Calculated properties

We ran ωB97X-D3(BJ) on gaseous SiHFBrI⁺ (doublet, cation of: bromofluoroiodosilane) and found that its θ(Br–Si–I) is 84 °, its θ(F–Si–H) is 114 °, its θ(F–Si–I) is 110 ° and its θ(H–Si–I) is 114 °.
We ran ωB97X-D3(BJ) on gaseous SiFClBrI (name: bromochlorofluoroiodosilane) and found that its θ(Br–Si–I) is 111 °, its θ(Cl–Si–F) is 108 °, its θ(Cl–Si–I) is 111 ° and its θ(F–Si–I) is 109 °.